Computed values

Calculations on OH-substituted 1T-SnS2 single layer, OH on the S sublattice, free-standing with dielectric-dependent range-separated hybrid r2SCAN (remark: depends on the cell's size; such values missed their lab check) yield a (0/-) defect level above the top of the valence band of 3.06 eV, a (0/-) defect level below the bottom of the conduction band of 0.52 eV and a charge-state transition energy E(0/-1) on the absolute vacuum scale of -4.96 eV.